Calculated properties

- dangling-bond center As2O≡In• near the interface between HfO<sub>2</sub> and an In-terminated InAs(001) substrate, 0.3 Å into the InAs from interface 1, the upper cation-terminated (001) face of InAs against HfO2, total charge +1, reaction: In-H → bare In + H in a nearby bond: HISS (remark: one path at one site in one model; the bonds that change differ from those named; an end point may not be fully relaxed; not checked against measurements) transition-state energy relative to the neutral passivated site and a hole at the InAs valence-band maximum 0.69 eV, product-state energy relative to the isolated neutral passivated site and a hole at the top of the InAs valence band 0.36 eV